First-principles data

Calculations on V3H in C2/m with r2SCAN yield a lowest optical phonon frequency of 157 cm-1, a highest Γ-point phonon frequency without LO–TO splitting of 1705 cm-1 and a frequency ω for in-phase motion of hydrogen and its periodic copies of 1469 cm-1. Calculations on NbOBr3 (niobium oxide tribromide) in P-42_1m with r2SCAN+rVV10 yield a lowest optical phonon frequency of 21 cm-1, a highest zone-centre vibrational frequency including the LO shift of 820 cm-1, a total width Δω of the hyperbolic spectral ranges of 265 cm-1 and a lowest polar transverse optical phonon frequency ω_TO of 122 cm-1. With r2SCAN+rVV10, we obtain for R-diniobium pentoxide a lowest optical phonon frequency of 124 cm-1 and a highest zone-centre vibrational frequency including the LO shift of 995 cm-1. With r2SCAN+rVV10, we obtain for Cu2PbSnTe3 in Pnma a lowest optical phonon frequency of -14 cm-1 and a highest zone-centre vibrational frequency including the LO shift of 231 cm-1. With r2SCAN+rVV10, we obtain for Cs2Pd3Te4 in Fmmm a lowest optical phonon frequency of 43 cm-1 and a highest zone-centre vibrational frequency including the LO shift of 213 cm-1.